Ni$_{5}$PtCo$_{2}$ [P4/mmm] was studied in SevenNet-l3i5 (machine-learned potential), where its formation energy per atom equals 0.0 eV atom⁻¹.
Within r2SCAN+rVV10, WReVNbS$_{8}$ [Pmm2] (remark: doubtful: it includes the strain energy of another functional's geometry) is found to have a formation energy per atom of -0.9 eV atom⁻¹.
Within DFT (PBE), NbTiCN [Cm] (remark: doubtful: it includes the strain energy of another functional's geometry) is found to have a formation energy per atom of -1.1 eV atom⁻¹.
Within r2SCAN meta-GGA, TiMoCo2 [Fm-3m] (remark: doubtful: it includes the strain energy of another functional's geometry) is found to have a formation energy per atom of -0.2 eV atom⁻¹.
Within LAK, In$_{4}$AsSb$_{3}$ [Cm] (remark: doubtful: it includes the strain energy of another functional's geometry) is found to have a formation energy per atom of -0.3 eV atom⁻¹.
AuAgTe [Cmcm] was studied in PET-OMat-S (machine-learned potential) (remark: doubtful: it relaxed to a cell whose proportions differ from the given one's by over 8%), where its formation energy per atom equals 0.0 eV atom⁻¹.
Within DFT (PBEsol), HfZrO4 [Pmmn] is found to have a formation energy per atom of -3.5 eV atom⁻¹.
PdPtMg$_{2}$ [Fm$\bar{3}$m] was studied in WC, where its formation energy per atom equals -0.8 eV atom⁻¹.